Computed values

r2SCAN+rVV10 predicts that the (110) facet of HgCdSe2 in I-42d, #122 has a semilocal ionization energy of 5.72 eV and an EA (semi-local DFT) of 5.56 eV. r²SCAN predicts that the (10-1) surface of InGa3N4 in Cm has a semilocal ionization energy of 5.62 eV and an EA (semi-local DFT) of 4.23 eV. r2SCAN+rVV10 predicts that the (11-20) facet of SrZn4O5 in P3m1, #156 (atoms: as cut) has a semilocal ionization energy of 4.50 eV and an EA (semi-local DFT) of 4.05 eV. r²SCAN predicts that the (100) facet of Mg3Te2Se in Cmc2_1, #36 has a semilocal ionization energy of 6.32 eV. r2SCAN+rVV10 gives the (100) surface of Na4(AsO4)(OH) in Pnma (atoms: as cut) a semilocal ionization energy of 7.62 eV and an EA (semi-local DFT) of 3.31 eV. r²SCAN gives the (010) facet of wolframite indium tantalate (against: water) a semilocal ionization energy of 7.25 eV and an EA (semi-local DFT) of 2.99 eV. r2SCAN+rVV10 predicts that the (011) facet of Pd4Te3Br4 in P-1, #2 has a semilocal ionization energy of 6.06 eV and an EA (semi-local DFT) of 5.32 eV. r2SCAN+rVV10 predicts that the (11-20) facet of Zn2InGaO5 in P6_3/mmc, #194 has a semilocal ionization energy of 6.26 eV and an EA (semi-local DFT) of 4.47 eV. r2SCAN+rVV10 gives the (100) facet of GeSiSe3 in P2_1/c, #14 a semilocal ionization energy of 4.73 eV and an EA (semi-local DFT) of 3.59 eV. r2SCAN+rVV10 predicts that the (110) facet of copper aluminum ditelluride (CuAlTe2) in I-42d, #122 (atoms: as cut) has a semilocal ionization energy of 4.82 eV and an EA (semi-local DFT) of 3.15 eV. r2SCAN+rVV10 predicts that the (110) surface of KInTe2 in I4/mcm has a semilocal ionization energy of 3.45 eV and an EA (semi-local DFT) of 2.16 eV. r²SCAN predicts that the (010) facet of orthorhombic lithium gallium selenide (atoms: as cut, against: ZnSe) has a semilocal ionization energy of 5.80 eV and an EA (semi-local DFT) of 3.07 eV. r2SCAN+rVV10 gives the (110) surface of chalcopyrite ZnSiAs2 in I-42d (against: water) a semilocal ionization energy of 5.20 eV and an EA (semi-local DFT) of 3.84 eV. r2SCAN+rVV10 gives the (01-12) surface of B6As in R-3m a semilocal ionization energy of 6.28 eV and an EA (semi-local DFT) of 3.42 eV. r2SCAN+rVV10 predicts that the (0001) facet of Sc2GeTe4 in R-3m, #166 has a semilocal ionization energy of 5.32 eV and an EA (semi-local DFT) of 4.62 eV. r2SCAN+rVV10 gives the (110) facet of AgMgGaTe3 in P-4, #81 (against: water) a semilocal ionization energy of 5.34 eV and an EA (semi-local DFT) of 4.25 eV. r2SCAN+rVV10 gives the (20-1) facet of Cu2ZnSiTeS3 in P1, #1 a semilocal ionization energy of 5.44 eV and an EA (semi-local DFT) of 3.81 eV. r²SCAN predicts that the (010) surface of GaAlN2 in Pmc21 has a semilocal ionization energy of 6.22 eV and an EA (semi-local DFT) of 2.66 eV. r²SCAN predicts that the (11-1) facet of ZrSnO4 in P2/c, #13 (remark: about 0.4 eV less on a face of like energy) has a semilocal ionization energy of 7.67 eV and an EA (semi-local DFT) of 3.52 eV. r²SCAN gives the (100) facet of olivine cadmium orthogermanate (against: water) a semilocal ionization energy of 6.19 eV and an EA (semi-local DFT) of 4.43 eV. r2SCAN+rVV10 predicts that the (110) facet of Aurivillius-phase strontium bismuth tantalate in Cmc2_1, #36 has a semilocal ionization energy of 6.82 eV and an EA (semi-local DFT) of 3.88 eV. When SrBi2Ta2O9 (Cmc21) is measured, the electron affinity is 3.4 eV (film, XPS). r²SCAN predicts that the (110) facet of inverse trirutile Cr2WO6 (atoms: relaxed in HSE06, against: GaAs) has a semilocal ionization energy of 6.73 eV and an EA (semi-local DFT) of 5.53 eV. r2SCAN+rVV10 predicts that the (312) facet of CdZn4S5 in I-4, #82 has a semilocal ionization energy of 6.32 eV and an EA (semi-local DFT) of 3.90 eV. r2SCAN+rVV10 predicts that the (001) facet of Si3As4 in I-42m, #121 has a semilocal ionization energy of 4.93 eV and an EA (semi-local DFT) of 4.57 eV.